CuNbSc (space group P4/nmm) was studied in DFT (r2SCAN), where its DOS at EF equals 0.71 per eV per atom.
Within DFT (r2SCAN), Sc2PtAg (space group P4/mmm) is found to have a ρ × λ (worst axis) of 9.03 ×10⁻¹⁶ Ω m².
C6H12CaN4O9S2 (space group P-1) was studied in r2SCAN+SOC, where its spin-orbit-induced spin splitting in the valence band equals 0.00 meV, its VB spin-splitting coefficient α equals 0.00 eV Å, its conduction-band spin splitting Δc equals 0.00 meV and its spin-splitting parameter α of the conduction band equals 0.00 eV Å.
Within DFT (r2SCAN), the 193Ir Mössbauer spectrum of Nb3Ir5 (space group Cmmm) is found to have an average Mössbauer isomer shift (IS) referenced to iridium metal of 0.72 mm/s.
Ba6Bi2SbAs (space group P21/c) was studied in r2SCAN+rVV10, where its Sb 5s orbital occupancy per atom equals 1.8, its normalized first moment of the occupied Sb 5s projected density of states about the VBM equals -7.43 eV, its Sb 5p orbital occupancy per atom equals 5.0, its normalized first moment of the occupied Sb 5p projected density of states about the VBM equals -0.63 eV, its As 4s orbital occupancy per atom equals 1.8 and its normalized first moment of the occupied As 4s projected density of states about the VBM equals -8.70 eV.
MnTlNa2Cl6 (space group R3) was studied in r2SCAN+U+rVV10, where its mn* parallel to the (001) plane equals 1.5 m0.
Rb3Ce3MgS8 (space group R-3m) was studied in r2SCAN+rVV10, where its Mg–S nearest-neighbor distance equals 2.70 Å, its Ce–S nearest-neighbor distance equals 2.75 Å and its Rb–S nearest-neighbor distance equals 3.30 Å.
MnMgSe2 (space group R3m) was studied in r2SCAN+rVV10, where its Bader volume averaged over Mg sites equals 6.7 Å^3, its Bader volume averaged over Mn sites equals 15.4 Å^3 and its Bader volume averaged over Se sites equals 39.7 Å^3.
Within hybrid DFT (HSE06), EuBe3O4 (space group P-62c) is found to have a calculated minimum direct band gap of 2.49 eV.
Within r2SCAN+rVV10, AuMnKS2 (space group Cmme) is found to have an Au–S nearest-neighbor distance of 2.32 Å, a Mn–S nearest-neighbor distance of 2.43 Å and a K–S nearest-neighbor distance of 3.23 Å.
Within DFT (r2SCAN), L10 PdMn is found to have an unscreened free-carrier plasma energy ħω_p of 2.79 eV, a minimum Drude plasma frequency over polarization directions of 2.54 eV, an energy of the lowest plasmon mode of 8.99 eV, a solar absorptance αs (opaque) of 40 %, a visible transmittance T_vis at a film thickness of 10 nm of 9 % and a width of the hyperbolic region of 0.00 eV.
Within DFT (r2SCAN), InRuNi2B (space group P4/mmm) is found to have an absorption cross section per unit volume of a small sphere in water from 400 to 700 nm of 20 μm²/μm³ and an absorption cross section per unit volume of a small sphere in water from 700 to 1350 nm of 4.0 μm²/μm³.